Simulation summary

compound	case	theory	remark	added area-specific resistance vs. the undoped boundary [fΩ m²]	specific resistance (resistance × area) [fΩ m²]	1 − T̄ (T̄ = mean electron transmission probability) [%]	area-normalized Landauer conductance [×10¹⁵ S/m²]
Sn at the Σ5 (310)[001] symmetric tilt grain boundary of Ir (fcc)	Ir-site substitution, solute areal density 1.07 nm⁻²	LAK + Landauer transport	the same calculation in r2SCAN missed its lab check on pure metals' clean boundaries; may not be converged	0.018	0.838	62.8	0.7493